When orthorhombic antipolar HfO2 (space group No. 61, Pbca) containing cerium on 6.25% of its cation sites (Hf30Ce2O64 SQS supercell, one configuration, matched to the polar phase's (111) plane at -2% biaxial strain, own lowest-energy orientation) is calculated with r2SCAN+rVV10, the mean atomic charge of Ce from Bader analysis is 2.41 e, the mean atomic charge of Hf from Bader analysis is 2.73 e and the mean atomic charge of O from Bader analysis is -1.35 e. We ran r2SCAN+rVV10 on cerium-doped Hf0.5Zr0.5O2 in the polar Pca2_1 phase, Ce on 6.25% of cation sites ((111) layer biaxially strained by -1%, one Hf15Zr15Ce2O64 quasirandom cell, no configurational averaging) and found that its mean atomic charge of Ce from Bader analysis is 2.41 e, its mean atomic charge of Hf from Bader analysis is 2.73 e, its mean atomic charge of Zr from Bader analysis is 2.69 e and its mean atomic charge of O from Bader analysis is -1.35 e. We ran r2SCAN+rVV10 on cerium-doped Hf0.25Zr0.75O2 in the polar Pca2_1 phase, Ce on 3.12% of cation sites (σ = 0, single SQS configuration, Zr24Hf7CeO64) and found that its mean atomic charge of Ce from Bader analysis is 2.41 e, its mean atomic charge of Zr from Bader analysis is 2.69 e, its mean atomic charge of Hf from Bader analysis is 2.73 e and its mean atomic charge of O from Bader analysis is -1.35 e. When tetragonal (P42/nmc) ZrO2 with Ce on 12.5% of the cation sites, with the dopants filling adjacent cation planes in turn, normal to the polar phase's c axis (stress-free, Zr28Ce4O64 cell) is calculated with r2SCAN+rVV10, the mean atomic charge of Ce from Bader analysis is 2.42 e, the mean atomic charge of Zr from Bader analysis is 2.69 e and the mean atomic charge of O from Bader analysis is -1.33 e. When Hf0.5Zr0.5O2:Ce (12.5 cat%) in the monoclinic P21/c phase (Hf14Zr14Ce4O64 SQS supercell, one configuration, matched to the polar phase's (001) plane at +2% biaxial strain, own lowest-energy orientation) is calculated with r2SCAN+rVV10, the mean atomic charge of Ce from Bader analysis is 2.41 e, the mean atomic charge of Hf from Bader analysis is 2.72 e, the mean atomic charge of Zr from Bader analysis is 2.68 e and the mean atomic charge of O from Bader analysis is -1.33 e. When orthorhombic antipolar ZrO2 (space group No. 61, Pbca) containing cerium on 6.25% of its cation sites (Zr30Ce2O64 SQS supercell, one configuration, matched to the polar phase's (111) plane at +2% biaxial strain, own lowest-energy orientation) is calculated with r2SCAN+rVV10, the mean atomic charge of Ce from Bader analysis is 2.42 e, the mean atomic charge of Zr from Bader analysis is 2.69 e and the mean atomic charge of O from Bader analysis is -1.34 e. We ran r2SCAN+rVV10 on tetragonal HfO2:Ce (P42/nmc, Ce at 37.5% of cations) (σ = 0, single SQS configuration, Hf20Ce12O64) (remark: the tetragonal cell is distorted, and is tetragonal only on average) and found that its mean atomic charge of Ce from Bader analysis is 2.41 e, its mean atomic charge of Hf from Bader analysis is 2.73 e and its mean atomic charge of O from Bader analysis is -1.30 e. When tetragonal HfO2 (P42/nmc) containing 12.5 at.% Ce (cation basis) aggregated on adjacent cation sites (no external stress, supercell composition Hf28Ce4O64) is calculated with r2SCAN+rVV10 (remark: the tetragonal cell is distorted, and is tetragonal only on average), the mean atomic charge of Ce from Bader analysis is 2.41 e, the mean atomic charge of Hf from Bader analysis is 2.74 e and the mean atomic charge of O from Bader analysis is -1.35 e.